Crystal, Case, Theory, Remark, Result
InP (F-43m) with Te on 1.56% of the P sites (3.1×10²⁰ cm⁻³), "periodic array of neutral dopants, at the undoped r2SCAN+rVV10 lattice, no spin-orbit coupling", TASK on r2SCAN geometries, not checked against measurements, "change in VBM energy due to doping, with the host atom cores as reference -0.021 eV; remaining spectral weight at the top of the valence band 99 %; Te contribution to the valence band maximum 1.1 %; CBM energy of the doped crystal relative to the pristine CBM, after alignment at the host cores -0.025 eV; unfolded weight at the conduction band edge E_c 99 %; proportion of the CBM wavefunction residing on Te 0.4 %"
gaseous PMe2(NHtBu), name: (tert-butylamino)dimethylphosphine, ωB97X-D3(BJ), -, q_Hirshfeld(P) 0.14 e; stockholder (Hirshfeld) charge on each methyl ligand -0.04 e; Hirshfeld charge on the tert-butylamido ligand -0.06 e